According to r2SCAN, orthorhombic Eu<sub>5</sub>(BO<sub>3</sub>)<sub>3</sub>F (Pnma, no. 62) has a mean atoms-in-molecules (AIM) charge on Eu of 1.62 e, a mean atoms-in-molecules (AIM) charge on B of 2.38 e, a mean atoms-in-molecules (AIM) charge on O of -1.60 e and a mean atoms-in-molecules (AIM) charge on F of -0.85 e. According to r2SCAN+rVV10, triclinic C<sub>14</sub>H<sub>14</sub>Cl<sub>2</sub>N<sub>2</sub>OZn (P-1, no. 2) has a theoretical E<sub>g</sub> (direct) of 2.03 eV. According to r2SCAN with spin–orbit coupling, tetragonal PbO (lead monoxide) (I4/m, no. 87) has a spin-splitting energy ΔE (VB) of 0.00 meV, an α (VB spin splitting) of 0.00 eV Å, a spin splitting of the conduction band of 0.00 meV and a spin-splitting strength α in the conduction band of 0.00 eV Å. At the r2SCAN+rVV10 level, Ba4Pd (P2/m) shows a worst-axis resistivity scaling figure of merit ρ<sub>0</sub> × λ of 97.9 ×10⁻¹⁶ Ω m² and a transport spin polarization P<sub>t</sub> of -10 %.